According to PBEsol (partly with r2SCAN force constants) + T-matrix and Boltzmann transport, H on N's site in β-Si3N4 (P63/m) (2c (on the threefold axis) N site, charge +2, no free-carrier scattering, 1e20 defects/cm³, averaged over directions) (remark: the same calculation in r2SCAN missed its lab check on dopants that give free carriers; this method makes the pure crystal's conductivity far too high; rough, as a distortion around the defect is nearly unstable) has a phonon thermal conductivity at room temperature with the defect's mass mismatch but unchanged force constants of 153 W/(m·K).